First-principles data

compound  functional  remark  material density [g/cm^3]  mean coordination number  average distance between bonded atoms [angstrom]  per-atom formation energy [eV per atom]
W51Zr23N26 glass  DFT (r2SCAN)  a learned potential made the glass  12.89  10.4  2.785  -0.330